Task: estimate the r2SCAN meta-GGA result for Al4Co2Mn in R-3m.
Answer: magnetic moment 0.48 μB/atom

Q: What does GGA-PBEsol give for BaMn2Ge2 in I4/mmm (+2% biaxial strain in the (001) plane, other dimensions held)?
A: The magnetic moment is 0.86 μB/atom.